| Crystal | Case | Theory | Remark | Result |
|---|---|---|---|---|
| hydroxylated α-cristobalite SiO₂(101) (single silanols, 4.9 OH/nm²) | band of the antisymmetric Si-C stretch of CH3 bonded to Si (mixed with the rock of CH3 bonded to Si; skeletal bend at Si bonded to two C, N and O; one mode per cell) at the reacting site after the step O-H* + SiMe3(NC4H8) → O-SiMe2(NC4H8)* + CH4, lateral cell size 1.6 nm² | r²SCAN+rVV10 | the product may have lower forms | mean bond distance of the stretching bonds 1.852 Å; bond-projected interatomic force constant in Cartesian coordinates 15.7 eV/Å²; share of the assigned vibration in the band 55 % |
| bare β-Si3N4(0001) | band of the C-H stretch of CH3 bonded to two Si (the highest in wavenumber of 3 such; one mode per cell) at the reacting site after the step SiMe3(NMe2) → SiMe3* + NMe2*, 1.5 nm² cell | r²SCAN+rVV10 | the product may have lower forms | mean bond distance of the stretching bonds 1.089 Å; bond-projected interatomic force constant in Cartesian coordinates 31.5 eV/Å² |
| a-InGaZnO₄ with 6.9 surface OH sites per nm² | band of the O-H stretch of hydrogen-bonded OH bonded to Ga and In (one mode per cell) at the reacting site after the step O-ZrCl3* + H2O → O-ZrCl2(OH)* + HCl (earlier: ZrCl4 binds at O-H and loses Cl as HCl), lateral cell size 1.2 nm² | rev-vdW-DF2 | one small patch, and a learned potential made the glass; other bonds also changed, which the equation doesn't show; the product may have lower forms | mean bond distance of the stretching bonds 0.999 Å |